Simulation summary

Compound	Space group	System	Method	Remark	Result
interstitial W in a-SiCN:H with 21 at.% H	-	q = 0, average of the lowest-energy sites of the cells	HSE06 on r2SCAN geometries	not checked against measurements; the glass is a bond-switching model; the guest binds to a flaw of the glass in some cells; the glass settled further in some cells	solution energy relative to a free W atom -6.48 eV
reaction Rh(cod)(Cp)* + O* → Rh(cod)* + cyclo[CH(O)CHCHCHCH]* on Rh(100)	-	cod: 1,5-cyclooctadiene	rev-vdW-DF2	this method missed its lab check; the path may rise further; the barrier may be too low, as DFT didn't follow the whole path; only an estimate, as no saddle converged	ETS − EIS, with the reactants adsorbed separately as the initial state 0.60 eV
As at the Ga site near the GaAs(110) interface with HfO2 on top	-	7.1 Å into GaAs from interface 2, lower (110) face of GaAs against HfO2, site bonded to 4 As	r²SCAN	one site in one model; shallow levels aren't counted	equilibrium charge state with EF = E_VBM of GaAs 2 e; thermodynamically stable charge state at EF = E_CBM in GaAs 0.00 e
Ag-doped Σ19 (116)[1-10] symmetric tilt grain boundary of bcc Mo	-	sitting substitutionally on Mo positions, solute excess counted as 3.27 solute atoms per nm²	r2SCAN + Landauer transport	this method missed its lab check on pure metals' clean boundaries; may not be converged	additional specific resistance due to the solute 0.084 fΩ m²; specific resistance 0.935 fΩ m²; 1 − T̄ (T̄ = mean electron transmission probability) 53.7 %; Landauer conductance per unit area 0.5740 ×10¹⁵ S/m²
HfZrO4	Pc	W–Ga defect pair (W_Hf–Ga_Hf), polar orthorhombic phase, Hf and Zr in alternate (001) planes, charge -1, spin 1, about C1 symmetry, nucleus: Zr with 7 O at 2.08 to 2.29 Å, 3.38 Å from the atom with the most spin	DD-PBE0 on HSE06 geometries	not checked against measurements	quadrupole interaction constant eQV_zz/h for zirconium-91 26.9 MHz
SiO2 (amorphous, 4.1 surface OH per nm²)	-	Cl atom (in Cl3Ta; bonded to Ta; accepting an H bond from O; Cl-Ta 2.37 Å) of the adsorbed product of the step O-H* + O-TaCl4* → (O)2TaCl3* + HCl (earlier: TaCl5 binds at O-H and loses Cl as HCl), coverage 0.69 × 10¹⁴ cm⁻²	PBEsol ΔSCF on r2SCAN+rVV10 geometries	not checked against measurements; one small patch, and a learned potential made the glass; the surface is metastable, as it has a lower form; the product may have lower forms	ΔBE Cl 2p3/2 vs. gaseous TaCl5 reference averaged over 5 Cl atoms bonded to Ta -1.12 eV
PtAl2	Fm-3m	W diffusion by exchange with a vacancy, replacing aluminum, with an aluminum-site vacancy as its partner	r²SCAN	this method missed its lab check	extrinsic diffusion activation energy (fixed vacancy concentration) 1.67 eV
IrO2	P42/mnm	substitutional Os impurity at the O site	r²SCAN	not checked against measurements	E_sol(Os) vs. bulk Os and O2 7.31 eV